crystal & space group & theory & remark & energy of mixing from RaTiO3 and RaZrO3 in the Pm-3m structure [meV/atom] \\
\hline
Ra2ZrTiO6 & Fm-3m & PBEsol+U & doubtful: it includes the strain energy of another functional's geometry & -7.619 \\